We ran DFT-r2SCAN on a Ga atom (bonded to 4 O; 3.80 Å from the defect) at interstitial H (charge +1; as a hydroxyl; nearest metals Zn at 2.3 Å, Zn at 2.4 Å, Zn at 2.5 Å, In at 2.5 Å and In at 2.7 Å) in amorphous InGaZnO4 (remark: not checked against measurements; a learned potential made the glass; without the cell's charged background, about 0.2 eV higher per unit of positive charge; with the core hole its sign may differ) and found that its initial-state Ga 1s core-level binding energy shift relative to the Ga average in the defect-free film is 0.14 eV and its Ga 1s BE shift (initial state only, same atom, defective minus pristine) is 0.20 eV.
We ran ωB97M-V//PBE0-D3(BJ) on the gas-phase reaction Be(NEt2)2 → BeH(NEt2) + EtN=CHMe (remark: not checked against measurements) and found that its enthalpy change of the reaction at 298 K is 169.0 kJ mol⁻¹, its ΔG (298 K, 1 bar) is 117 kJ mol⁻¹, its ΔG (500 K, 1 bar) is 77 kJ mol⁻¹ and its ΔG (700 K, 1 bar) is 37 kJ mol⁻¹.
When the aqueous cleavage of the Ge-N bond of Ge(OH)3-NHGeH3 (a cluster model of germanium oxynitride) by HF2⁻ (with 3 extra explicit water molecules and 1 M etchant, via an associative route) is calculated with ωB97M-V/C-PCM//B3LYP-D4 (remark: this method missed its lab check; the change with temperature is unreliable), the base-10 logarithm of the per-bond Eyring rate in s⁻¹ at 80 °C and an etchant concentration of 1 mol L⁻¹ is 6.0.
When H2O adsorbed on a full inhibitor layer of butylphosphonic acid (bound by BuPO3H2 + OH* → PC4H10O3* + H2O; 4.5 per nm²) on hydroxylated m-ZrO2(-111), bridging OH coverage 4.5 nm⁻² (slab cell with a surface area of 1.33 nm²) is calculated with transition-state theory on HSE06-D3(BJ)//r2SCAN+rVV10 (remark: r2SCAN+rVV10 missed its lab check on layers' densities and losses; the reference surface relaxed to a lower form), the activation energy for molecular desorption from the Arrhenius equation at 250 °C is 0.24 eV, the log10 of the first-order rate constant for molecular desorption in s⁻¹ at 150 °C is 12.0, the log10 of the first-order rate constant for molecular desorption in s⁻¹ at 250 °C is 12.6 and the log10 of the first-order rate constant for molecular desorption in s⁻¹ at 350 °C is 12.9.
We ran RPBE on the Σ5 (001) twist grain boundary in bcc W (remark: the same calculation in r2SCAN missed its lab check) and found that its grain-boundary energy, γ_GB is 2.640 J m-2.
When the reaction Al(dmap)(CH3)2* → Al(dmap)(CH3)* + CH3* on Al-terminated θ-CuAl2(001) (dmap: 1-dimethylamino-2-propoxide) is calculated with rev-vdW-DF2 (remark: this method missed its lab check), the forward barrier E_a,fwd, referenced to the adsorbed reactant is 0.33 eV and the transition-state energy relative to the gas-phase reactant is -1.32 eV.
We ran r2SCAN on r2SCAN+rVV10 geometries on the reaction Ta-O + H2O → Ta-OH + H-O of one molecule with one Ta-O bond in amorphous Ta2O5 (at one 1.81 Å bond picked as typical, with the attacked Ta bonded to 5 O, and the leaving O to 2 Ta at an angle of 141° to the bond) (remark: not checked against measurements; a learned potential made the glass; other bonds change too; the search is unsure in glasses with a metal) and found that its E(pre-reaction complex) − E(empty glass) − E(free molecule) is -0.06 eV.
We ran r2SCAN + SOC + Boltzmann transport with a constant mean free path on LaIrIn2 (space group Cmcm) (DFT-r2SCAN optimised structure, a_0 < c_0 < b_0) (remark: the same calculation in r2SCAN missed its lab check; the mean Hall coefficient's sign depends on the scattering that is assumed) and found that its apparent carrier concentration from the magnitude of the mean Hall coefficient at 295 K is 2.27 ×10²² cm⁻³ and its Hall mobility per nm of mean free path at 295 K is 1.37 cm²/(V s).
We ran DFT-r2SCAN on (111) cleavage through a layer of substitutional Al on Si sites in Si (space group Fd-3m) (1.95 Al atoms/nm² (1 per 4 primitive surface cells), charge-neutral supercell, cleaved between atomic layers 2.36 Å apart) and found that its largest local moment μ_max for a cleavage gap opened by 2.2 Å without relaxation is 0.24 μB and its maximum local magnetic moment at large rigid separation is 0.26 μB.
We ran DFT-r2SCAN on C at the O position (CO) in α-quartz SiO2 (total magnetization (μB): 0 for q = +2, 1 for q = +1) (remark: one charge is never the lowest (negative U); such values missed their lab check) and found that its reorganisation energy λ for q = +2, starting at the q = +1 equilibrium geometry is 1.43 eV, its Huang–Rhys factor in charge state +2, starting from the geometry of charge state +1 is 21, its effective phonon frequency ħΩ for charge state +2 in the +2/+1 configuration coordinate diagram is 59 meV, its reorganisation energy λ for q = +1, starting at the q = +2 equilibrium geometry is 1.50 eV, its Huang–Rhys factor in charge state +1, starting from the geometry of charge state +2 is 22 and its effective phonon frequency ħΩ for charge state +1 in the +2/+1 configuration coordinate diagram is 60 meV.
When the etch step CH2F2(g) → CH2F (on 1 Ge) + F (on 1 Ge) (CH2F2 breaking its C-F bond) on bare Ge(100), with buckled dimers (p(2×2)) (1.28 nm² cell) is calculated with RPBE//r2SCAN+rVV10 (remark: not checked against measurements), the energy of adsorption before reaction (negative = favourable) is 0.17 eV and the energy of the product state with respect to the non-interacting reactants is -1.02 eV.
We ran ωB97M-V//PBE0-D3(BJ) on the gas-phase reaction SiH2(NMe2)2 + HF → SiHF(NMe2)2 + H2 and found that its enthalpy change of the reaction at 298 K is -152.3 kJ mol⁻¹, its ΔG (298 K, 1 bar) is -146 kJ mol⁻¹, its ΔG (500 K, 1 bar) is -142 kJ mol⁻¹ and its ΔG (700 K, 1 bar) is -138 kJ mol⁻¹.